First-principles data

* GeSiO4 in P-421m, +1.6% biaxial strain in the (001) plane, other dimensions held: AM05 directional harmonic mean hole mass ⟨1/mh*⟩⁻¹ 1.325 m_0
* Hf2PdN in #63, +3% [100] uniaxial strain, lateral dimensions fixed: r2SCAN meta-GGA D(E) averaged from about 0.2 eV below to about 0.2 eV above EF 0.586 states/eV per atom, E_strain 12.08 meV per atom, uniaxial stress σ (positive in tension) 8.634 GPa
* rhombohedral P, (0001) biaxial strain, ε = -2%: MS-B86bl D(E) averaged from about 0.2 eV below to about 0.2 eV above EF 0.184 states/eV per atom, mean Fermi velocity ⟨vF⟩ 7.032 10⁵ m/s
* Ru3Co4Sn2 in #164: PET-OMat-S (machine-learned potential) (remark: not the ground state) compression modulus 179 GPa
* C2H4N2Te2 in #14, lattice parameters set to C2H4N2Se2 values: DFT-LDA electron effective mass m* 0.88 m_0
* CaYSeS in #160: r2SCAN meta-GGA D(E) averaged from about 0.2 eV below to about 0.2 eV above EF 0.349 states/eV per atom, mean Fermi velocity ⟨vF⟩ 6.270 10⁵ m/s
* Rb2Al2PbSn in P4mm, +6.75% shear strain between [110] and [001]: r2SCAN meta-GGA E_strain 4.250 meV per atom, tangential stress 0.596 GPa
* trirutile Li2TiF6, +2.4% (100) biaxial strain, out-of-plane dimension fixed: GW (G0W0@r2SCAN) calculated Eg (direct) 8.794 eV
* AgFe2SbTe4 in #39: HSE06 hybrid DFT (remark: not the ground state) net spin moment 1.00 μ_B/atom
* MgHgS2 in P3m1: PBEsol+D3(BJ) electron effective mass m* 0.12 m_0
* Mg2SiTe4 in #121: DFT (PBEsol) compression modulus 23 GPa
* Na3GaI4 in #139, under uniaxial strain of +3% in the [110] direction: DFT (PBEsol) average volume per atom 33.3 A^3/atom